DFT results

* reidite (zirconium silicate): HSE06 calculated minimum direct energy gap 6.14 eV, density 5.19 g/cc, formation energy ΔEcp relative to the most competing phases 78 meV per atom; vs measured: density = 5.19 g/cm³ (scheelite type)
* titanite-type CaSi2O5: HSE06 calculated minimum direct energy gap 7.18 eV